Ni2MnSe6 (C2/m) by r2SCAN+SOC → orbital moments (spins along [301], Ni) 0.005 μB, orbital moments (spins along [301], Mn) 0.027 μB, orbital moments (spins along b, Mn) 0.021 μB
SrBi6O4(PO4)4 (P-1), strontium on the bismuth site, site 2i at 0.44 0.79 0.08 by DD-RSH-CAM → transition level above valence band (0/-1) 1.35 eV, transition level below conduction band (0/-1) 4.69 eV